Simulation summary

a ferroelectric Pca2_1 Hf0.5Zr0.5O2(001) film sandwiched between O-terminated RuO2(100) electrodes under short-circuit conditions (8 cation planes thick, ordered alloy, rutile RuO2 strained to fit the film, abrupt single-domain model, polarization counted from cubic fluorite, with 1/2 O removed and 1/2 F added for each outermost cation at its top interface, polarized toward the top interface, at the interface that the polarization points away from) was studied in r2SCAN+rVV10 (remark: not checked against measurements; an electrode reconstructed; the film reconstructed here), where its interface distance d from the film's terminal cations to the electrode's first atomic layer equals 1.70 angstrom, its buckling Δz of the first electrode plane equals 0.40 angstrom, its Bader charge per unit area of the electrode half nearer the interface equals -0.82 e/nm², its ⟨q_Bader⟩ of the film's outermost O atoms equals -1.05 e and its z(outermost O) − z(outermost cations) in the film (z pointing outward) equals 1.53 angstrom. FE Hf0.5Zr0.5O2(111) (Pca2_1) between (111)-oriented platinum plates with no voltage across them (6 cation planes thick, ordered alloy, fcc Pt strained to fit the film, abrupt single-domain model, polarization counted from cubic fluorite, with 1/2 O added for each outermost cation at its top interface, polarized toward the top interface, at the interface that the polarization points away from) was studied in r2SCAN+rVV10 (remark: not checked against measurements; an electrode reconstructed; the film became distorted at an interface), where its interface distance d from the film's terminal cations to the electrode's first atomic layer equals 3.04 angstrom, its buckling Δz of the first electrode plane equals 0.18 angstrom, its Bader charge per unit area of the electrode half nearer the interface equals 0.76 e/nm², its ⟨q_Bader⟩ of the film's outermost O atoms equals -1.20 e and its z(outermost O) − z(outermost cations) in the film (z pointing outward) equals 1.12 angstrom. Within r2SCAN+rVV10, a short-circuited Mo(110)/Hf0.5Zr0.5O2(001)/Mo(110) capacitor with a polar Pca2_1 film (8 cation planes thick, ordered alloy, bcc Mo strained to fit the film, single domain, polarization counted from cubic fluorite, with In in place of all the outermost cations and 1/2 O removed for each outermost cation at its top interface, polarized away from the top interface, at the interface that the polarization points toward) (remark: not checked against measurements; an interface reacted; the film reconstructed here) is found to have an interface distance d from the film's terminal cations to the electrode's first atomic layer of 2.65 angstrom, a buckling Δz of the first electrode plane of 0.30 angstrom, a Bader charge per unit area of the electrode half nearer the interface of 0.89 e/nm², a ⟨q_Bader⟩ of the film's outermost O atoms of -1.26 e and a z(outermost O) − z(outermost cations) in the film (z pointing outward) of 1.13 angstrom. a shorted capacitor of tetragonal (P4mm) PbTiO3 (001) between Ru(0001) electrodes (11 cation planes thick, ending in TiO2, hcp Ru strained to fit the film, abrupt single-domain model, at the interface that the polarization points away from) was studied in r2SCAN+rVV10 (remark: not checked against measurements), where its interface distance d from the film's terminal cations to the electrode's first atomic layer equals 2.54 angstrom, its buckling Δz of the first electrode plane equals 0.25 angstrom, its Bader charge per unit area of the electrode half nearer the interface equals 3.04 e/nm², its ⟨q_Bader⟩ of the film's outermost O atoms equals -1.14 e and its z(outermost O) − z(outermost cations) in the film (z pointing outward) equals 1.00 angstrom. Within r2SCAN+rVV10, a short-circuited LaNiO3/KNbO3/LaNiO3 (001) capacitor with a tetragonal P4mm film and LaO-terminated electrodes (17 cation planes thick, ending in NbO2, cubic perovskite LaNiO3 strained to fit the film, started as one domain, polarity named as it started, at the interface that the polarization points away from) (remark: not checked against measurements; the film split into two opposed domains, so its polarization and field are only means) is found to have an interface distance d from the film's terminal cations to the electrode's first atomic layer of 2.14 angstrom, a buckling Δz of the first electrode plane of 0.26 angstrom, a Bader charge per unit area of the electrode half nearer the interface of 0.89 e/nm², a ⟨q_Bader⟩ of the film's outermost O atoms of -1.30 e and a z(outermost O) − z(outermost cations) in the film (z pointing outward) of 0.19 angstrom.